Simulation summary

Compound  Symmetry  System  Theory  Atomic volume [Å³/atom]
orthorhombic NiYB  Cmce, #64  spin polarisation off  DFT-r2SCAN  15.2
monoclinic HfNiYN$_3$  C2/m, #12  spin polarisation off  DFT-r2SCAN  11.4
Ta2Co3Si  Cmcm  -  DFT-r2SCAN  12.5
cubic Ni$_{23}$P$_6$  Fm$\bar{3}$m, #225  -  DFT-PBEsol  11.0
trigonal Ni$_2$TeS  P$\bar{3}$m1, #164  -  r2SCAN+rVV10  18.4
orthorhombic MoLa$_3$S$_6$  Pnnm, #58  -  r2SCAN+rVV10  22.8
triclinic MoAl$_2$O$_6$  P1, #1  -  DFT-r2SCAN  14.3
triclinic NiBTe$_3$  P$\bar{1}$, #2  -  r2SCAN+rVV10  22.7
hexagonal TaCN$_3$  P$\bar{6}$m2, #187  -  r2SCAN+rVV10  13.3
monoclinic AuPdGd$_2$Se$_5$  P2$_1$/m, #11  -  r2SCAN+rVV10  21.7
In2Al  P-3  -  DFT-r2SCAN  22.9
rhombohedral CdHgTe$_2$  R$\bar{3}$m, #166  -  r2SCAN+rVV10  27.7
rhombohedral Na$_2$BaTc$_2$O$_{11}$P$_2$  R32, #155  -  DFT-HSE06  12.6
CdNi3XeO8  R-3m  -  r2SCAN+U  14.3
tetragonal HgCuPu  P4/mmm, #123  -  DFT-r2SCAN  20.6
monoclinic W$_2$ZrO$_7$  P2$_1$, #4  -  r2SCAN+rVV10  11.8
monoclinic Ag$_4$Se  P2$_1$, #4  -  r2SCAN+rVV10  18.7
monoclinic IrNi$_6$  C2, #5  -  DFT-r2SCAN  11.2
hexagonal Mo$_3$GaN$_5$  P$\bar{6}$m2, #187  -  DFT-r2SCAN  11.0
tetragonal FeV$_3$Hf$_2$C$_2$  P4mm, #99  -  DFT-r2SCAN  13.3
tetragonal Mg$_2$TeSe  P$\bar{4}$m2, #115  -  r2SCAN+rVV10  29.5
orthorhombic MoWS$_4$  Pmm2, #25  -  r2SCAN+rVV10  19.8
orthorhombic Ir$_2$Si$_3$  Pmn2$_1$, #31  -  DFT-r2SCAN  14.8
rhombohedral Tc$_2$BiKO$_6$  R3, #146  -  DFT-r2SCAN  12.6